DFT results

Crystal; System; Method; Remark; Result
Mo(110) (clean); band of the symmetric Si-C stretch of CH3 bonded to Mo and Si (one mode per cell) at the reacting site after the step SiMe3(NMe2) → SiMe3* + NMe2*, cell area 1.1 nm²; rev-vdW-DF2; "not checked against measurements; the product may have lower forms"; IR intensity per cell from the dynamic dipole normal to the surface 2.6 km/mol
clean Si(100)-p(2×2) with buckled dimers; "band of the antisymmetric N-C stretch of CH3 bonded to N (the highest in wavenumber of 3 such; one mode per cell) at the reacting site after the step HfCp(NMe2)3 → Hf(C5H5)(NMe2)2* + NMe2*, cell area 1.2 nm²"; r²SCAN+rVV10; "not checked against measurements; the product may have lower forms"; IR intensity per cell from the dynamic dipole normal to the surface 2.8 km/mol
amorphous SiO₂ surface carrying 4.1 × 10¹⁴ OH/cm²; "band of the Si-O stretch of O bonded to Hf and Si (mixed with the Si-O stretch of OH bonded to Si; the lower in wavenumber of 2 such; 4 modes per cell) at the reacting site after the step O-H* + (O)2Hf(C5H5)(NMe2)* → (O)3Hf(C5H5)* + HNMe2 (earlier: HfCp(NMe2)3 binds at O-H and loses NMe2 as HNMe2, then the grafted group loses NMe2 as HNMe2 to another O-H), cell area 1.5 nm²"; DFT (PBEsol); "not checked against measurements; one small patch, and a learned potential made the glass; the product may have lower forms; rough, from few k-points"; infrared intensity per cell, sum of the two in-plane polarizations 1200 km/mol
β-Si₃N₄(0001) with 6.0 NH₂/nm² and 6.0 NH/nm²; "band of the rock of CH2 bonded to C and N (mixed with the rock of CH3 bonded to C; rock of CH3 bonded to N; the higher in wavenumber of 2 such; one mode per cell) at the reacting site after the step N-Hf(NH2)(NEtMe)2* + NH3 → N-Hf(NH2)2(NEtMe)* + HNEtMe (earlier: Hf(NEtMe)4 binds at N-H and loses NEtMe as HNEtMe, then NH3 replaces the grafted group's NEtMe with NH2, releasing HNEtMe), cell area 1.5 nm²"; r²SCAN+rVV10; "not checked against measurements; the product may have lower forms"; IR intensity per cell from the dynamic dipole normal to the surface 1.7 km/mol
hydroxylated α-Al2O3(0001), with 15.3 bridging OH per nm²; band of the antisymmetric deformation of CH3 bonded to Si (6 modes per cell) at the reacting site before the step O-SiMe3* + ZnEt2 → O-ZnEt* + SiMe3Et (earlier: SiMe3(NMe2) binds at O-H and loses NMe2 as HNMe2), 1.4 nm² cell; DFT (PBEsol); not checked against measurements; IR intensity per cell from the dynamic dipole normal to the surface 11 km/mol
Ir(111) (clean); "band of the skeletal bend at B bonded to two F and Ir (mixed with the Ir-B stretch of B bonded to two F and Ir; symmetric B-F stretch of F bonded to B; the higher in wavenumber of 2 such; one mode per cell) at the reacting site before the step F* + BF2* → BF3 (earlier: BF3 dissociates at its bond to F), cell area 1.0 nm²"; r²SCAN+rVV10; not checked against measurements; IR intensity per cell from the dynamic dipole normal to the surface 30 km/mol
Ru(0001) (clean); "band of the rock of CH3 bonded to N (mixed with the antisymmetric N-C stretch of CH3 bonded to N; the 3rd highest in wavenumber of 4 such; one mode per cell) at the reacting site after the step Ta(NMe2)5 → Ta(NMe2)4* + NMe2*, cell area 1.0 nm²"; rev-vdW-DF2; "not checked against measurements; the product may have lower forms"; IR intensity per cell from the dynamic dipole normal to the surface 0.1 km/mol
aminated monoclinic HfO2(001), with 3.8 bridging NH2 and 3.8 bridging OH per nm²; "band of the bend of NH bonded to two Hf and Mo (the lower in wavenumber of 2 such; one mode per cell) at the reacting site after the step N-H* + MoO2Cl2 → N-MoO2Cl* + HCl, 1.1 nm² cell"; r²SCAN+rVV10; "not checked against measurements; the product may have lower forms"; IR intensity per cell from the dynamic dipole normal to the surface 0.1 km/mol
OH/H-terminated AlN(10-10) (one OH on each surface Al, one H on each surface N); "band of the C-H stretch of CH3 bonded to N (mixed with the antisymmetric C-H stretch of CH3 bonded to N; the 2nd highest in wavenumber of 3 such; one mode per cell) at the reacting site after the step O-H* + Hf(NMe2)4 → O-Hf(NMe2)3* + HNMe2, cell area 0.9 nm²"; r²SCAN+rVV10; "not checked against measurements; noisy force constants; the product may have lower forms"; IR intensity per cell from the dynamic dipole normal to the surface 57 km/mol
amorphous InGaZnO₄ surface carrying 6.9 × 10¹⁴ OH/cm²; "band of the symmetric Zn-O stretch of O bonded to Al and two Zn (mixed with the Zn-O stretch of OH bonded to two Zn; In-O stretch of OH bonded to Al and In; one mode per cell) at the reacting site after the step O-AlCl2* + H2O → O-AlCl(OH)* + HCl (earlier: AlCl3 monomer binds at O-H and loses Cl as HCl), cell area 1.2 nm²"; DFT (PBEsol); "not checked against measurements; one small patch, and a learned potential made the glass; the product may have lower forms; less sure, as it couples to atoms that were held; rough, from few k-points"; infrared intensity per cell, sum of the two in-plane polarizations 31 km/mol
Si₀.₅Ge₀.₅(100)-(2×1) at 1 ML H coverage (one H on each dimer atom); "band of the bend of SiH bonded to two Ge and Si (mixed with the bend of SiH bonded to three Ge; 5 modes per cell), cell area 1.2 nm²"; r²SCAN+rVV10; "not checked against measurements; one random arrangement of the alloy"; IR intensity per cell from the dynamic dipole normal to the surface 0.5 km/mol
Rh(111) (clean); "band of the rock of CH3 bonded to Al and Rh (the lower in wavenumber of 2 such; one mode per cell) at the reacting site before the step Cl* + AlMe2* → AlMe2Cl (earlier: AlMe2Cl monomer dissociates at its bond to Cl), cell area 1.0 nm²"; rev-vdW-DF2; not checked against measurements; IR intensity per cell from the dynamic dipole normal to the surface 0.9 km/mol
hydroxylated monoclinic ZrO2(-111), with 4.5 bridging OH per nm²; band of the Hf-O stretch of O bonded to Hf and Zr (one mode per cell) at the reacting site before the step O-HfCl3* + H2O → O-HfCl2(OH)* + HCl (earlier: HfCl4 binds at O-H and loses Cl as HCl), 1.3 nm² cell; r²SCAN+rVV10; not checked against measurements; IR intensity per cell from the dynamic dipole normal to the surface 53 km/mol